Calculations on the reaction MoO2(acac)2* → MoO2(CH3C(O)CHC(CH2)O)(acac)* + H* on Mo(111) (acac: acetylacetonate) with rev-vdW-DF2 yield a r(C···H) of the scissile bond in the transition structure of 1.55 Å, a magnitude of the TS imaginary frequency with the slab atoms held fixed of 986 cm⁻¹, a q_ads(TS), net Bader charge of -3.04 e and a ΔE_ZPE‡ for the forward reaction of -0.12 eV. With RPA on r2SCAN's orbitals, we obtain for an extra Ag atom in amorphous SiOₓ with x = 1.5 (charge +1, mean over cells) (remark: not checked against measurements; the glass is a bond-switching model; from 1 of 2 cells) a barrier change versus r2SCAN for 10 Å migration from the most stable site of -0.06 eV. With RPBE on rescaled r2SCAN geometries, we obtain for Fᵢ diffusion in AlTa₂C (P6₃/mmc, no. 194) (remark: not checked against measurements) a migration energy Em within the (001) plane excluding ZPE of 1.38 eV and a migration energy Em within the (001) plane including r2SCAN ZPE of 1.37 eV. With r2SCAN, we obtain for one chlorine atom introduced into the amorphous Ru₈₀P₂₀ structure (in one cell, at the highest saddle of the easiest endless path, with nearby atoms Ru 2.18, Ru 2.22, Ru 2.23, Ru 2.28, Ru 2.54, Ru 2.71 Å away) (remark: a learned potential made the glass; no mode is imaginary here, as the unstable one also moves the host) a vibrational frequency ν_min of Cl (lowest of 3 modes, fixed host) of 248 cm⁻¹, a Cl vibrational frequency (host atoms fixed, middle of three modes) of 366 cm⁻¹ and a wavenumber of the highest of three localised chlorine modes in a rigid host of 407 cm⁻¹. With harmonic transition-state theory on r2SCAN+rVV10//rev-vdW-DF2, we obtain for the decomposition step of surface-bound cyclic CH₂CH₂CHCHCH₂CHCHCH to cyclic CCH₂CH₂CHCHCHCH₂CH plus adsorbed H on Ir(100) (remark: the same calculation in rev-vdW-DF2 missed its lab check on barriers) a log10 k_fwd (s⁻¹) at 200 °C of 9.2, a log10 k_fwd (s⁻¹) at 300 °C of 9.9, a log10 k_fwd (s⁻¹) at 400 °C of 10.4 and a 300 °C reverse rate constant per site at unit coverages, log10(k/s⁻¹) of 6.6. Calculations on the reaction Cu(P(CH3)3)(Cp)* → Cu(P(CH3)3)* + (Cp)* on Al-terminated θ-CuAl2(001) precovered with 6.0 C2H5 per nm² (1.83 nm² of surface per periodic cell) with RPBE//rev-vdW-DF2 (remark: the saddle has no imaginary mode on a rigid slab; the surface itself rearranges; the layer rearranges into a higher form than its reference, and a lower one may exist; the search may have missed a lower arrangement of the layer; getting through the layer probably has a higher barrier; it binds differently on the clean surface) yield a change in transition-state energy from the clean surface, with both energies relative to the gas of 5.12 eV. Calculations on the O atom (of those within 4 Å) whose 1s level changes most at an O vacancy (charge +2) in In-Zn-O in the amorphous phase (In:Zn at. ratio 1:2) with r2SCAN with half a core hole (remark: such values missed their lab check; a learned potential made the glass; some sites aren't minima in HSE06; some sites include a lasting rearrangement of the glass) yield a site-averaged O K-edge NEXAFS centroid for the 3 atoms with a first coordination shell of 2 In and 1 Zn (528–548 eV window, 1 eV broadening, calibrated to the experimental peak position of ZnO) of 538.49 eV, a site-averaged O K-edge NEXAFS centroid for the 8 atoms with a first coordination shell of 2 In and 2 Zn (528–548 eV window, 1 eV broadening, calibrated to the experimental peak position of ZnO) of 538.44 eV, a site-averaged O K-edge NEXAFS centroid for the 10 atoms with a first coordination shell of 1 In and 3 Zn (528–548 eV window, 1 eV broadening, calibrated to the experimental peak position of ZnO) of 538.53 eV, an O K-edge NEXAFS centroid position (528 to 548 eV, broadened by 1 eV, energy axis calibrated on the experimental ZnO peak, mean of the 5 absorbing sites with a first coordination shell of 4 Zn) of 538.66 eV, a mean change in the oxygen K-edge X-ray absorption onset energy of the same atom on introducing the defect (31 sites) of -0.22 eV and an edge-onset shift ΔE in the O K-edge absorption spectrum versus the same atom in the defect-free host, lowest of 31 sites of -0.84 eV. Calculations on aqueous [MoO(C3H2O4)(H2O)3] (distorted octahedral, singlet, ligand bound by 2 carboxyl O; ligand, in any protonation state: malonate) with ωB97M-V/SMD//B3LYP-D4 with no outer waters yield an IAO charge on Mo of 1.43 e, an IAO partial charge summed over the malonate ligand of -1.36 e, an average H2O ligand charge (IAO) of 0.17 e, an IAO atomic charge of the oxido ligand of -0.58 e and an intrinsic atomic orbital (IAO) charge of the most positive hydrogen of 0.443 e. With r2SCAN-D4//rev-vdW-DF2, we obtain for solid Ru(C16H20) (C16H20 has SMILES CC(C)(c1ccc[cH-]1)C(C)(C)c1ccc[cH-]1) (P21/c phase, molecular solid, 12 formula units in each primitive cell) (remark: the same calculation in rev-vdW-DF2 missed its lab check on differences between like compounds) a sublimation energy excluding zero-point and thermal contributions of 98.4 kJ mol⁻¹, an enthalpy of sublimation at 298 K, estimated as the static sublimation energy minus 2RT of 93.5 kJ mol⁻¹ and a static sublimation energy (D4 dispersion term only) of 64.3 kJ mol⁻¹. With LDA on r2SCAN+rVV10 geometries, we obtain for a free-standing HfO₂ slab (parent phase: polar orthorhombic Pca21, orientation: (111), cation layers: 10) (polar axis [001], coverage of 4 H₂O per 45 Å² on each face, with 1 H⁺ per 45 Å² shifted from the positive face to the negative face) (remark: not checked against measurements) a surface energy γ (mean of both faces, relative to the crystal and free H2O at 0 K) of -0.7 J/m2, an E_form from bulk monoclinic P21/c and free molecular H₂O at 0 K of -55.6 meV per cation, a parent bulk phase energy with the monoclinic (P21/c) bulk set to zero of 48.6 meV per cation and an E_ads(H₂O) per cell vs. the bare slab (negative = favourable) of -14.615 eV. Calculations on a tellurium substitutional on arsenic in GaAs (charge +1, atom: Ga with 3 As at 2.43 Å and 1 Te at 2.68 Å, 2.7 Å from the defect) with r2SCAN ΔSCF (remark: such values missed their lab check, which had only other elements; one k-point can split like atoms by about 0.3 eV) yield a Ga 2p XPS chemical shift relative to the defect-free host of 0.47 eV, an initial-state component of the gallium 2p XPS chemical shift, referenced to the defect-free host of 0.47 eV and a core-hole screening component of the gallium 2p XPS chemical shift vs. the defect-free crystal of 0.00 eV. With HSE06 on r2SCAN geometries, we obtain for an O atom (bonded to 2 Ga and 1 Zn at 1.82 to 2.26 Å) in amorphous Ga-Zn oxide (Ga:Zn = 5:1) (defect-free, quenched sample 5) (remark: such values missed their lab check; a learned potential made the glass; the sign means little, as η is near 1) a NQCC C_Q for ¹⁷O of 3.21 MHz.